Calculated properties

Q: What does DFT (PBEsol) give for Mg3ZnO4 (space group Pmmm) (-2% uniaxial strain along [100])?
A: The maximum distance from Zn to its first-shell neighbors is 2.126 Å and the strain averaged over the two transverse directions is 0.445 %.